DFT results

Formula & Symmetry & Case & Functional & Density of states within about 0.2 eV of the Fermi level [states/eV per atom] \\
\hline
ThTl3 & Pm-3m & (111) surface, 8.2 Å film & r2SCAN & 0.828 \\